ThSbSe in P4/nmm by r2SCAN+rVV10 => bulk modulus 87 GPa
CsCl-type ScIr by GGA-PBEsol => bulk modulus 185 GPa
Sn<sub>3</sub>Ge<sub>8</sub>VTe<sub>12</sub> in Cm by r2SCAN+rVV10 => bulk modulus 36 GPa
Hf<sub>24</sub>InSi<sub>15</sub> in Imm2 by r²SCAN => bulk modulus 147 GPa
NiAs-type IrSn by r²SCAN => bulk modulus 173 GPa
CrRuP in Pnma by r²SCAN => bulk modulus 189 GPa
W<sub>24</sub>Mo<sub>7</sub>Sb in Fm-3m by r²SCAN => bulk modulus 303 GPa
NaCu<sub>2</sub>O<sub>2</sub> in Pnma by r²SCAN => bulk modulus 74 GPa
SrPdSi in P6<sub>3</sub>/mmc by r²SCAN => bulk modulus 71 GPa
Ti<sub>5</sub>TaC<sub>5</sub> in C2/m by GGA-PBEsol => bulk modulus 243 GPa
Ba<sub>2</sub>ZnO<sub>3</sub> in C2/c by GGA-PBEsol => bulk modulus 83 GPa
AgCuAl<sub>2</sub>S<sub>4</sub> in I-42m by r²SCAN => bulk modulus 81 GPa